When the reaction O-H* + HfCl4 → O-HfCl3* + HCl at a full inhibitor layer of HCOOH (bound by HCOOH + OH* → CHO2* + H2O; 4.1 per nm²), less one molecule per cell, on amorphous SiO2 surface with an OH density of 4.1 nm⁻² (surface cell area 1.45 nm²) is calculated with rev-vdW-DF2//r2SCAN+rVV10 (remark: not checked against measurements; one patch of a glass that a learned potential made; the slab has a lower form), the ΔE‡ relative to the separated reactants is -0.27 eV, the activation barrier from the adsorbed state is 0.62 eV, the transition-state energy difference between the inhibited and uninhibited surfaces (inhibited − uninhibited, each at its best site) is 0.19 eV, the ΔE, separated reactants → adsorbed products is -0.57 eV and the net reaction energy with reactants and products at infinite separation is -0.21 eV.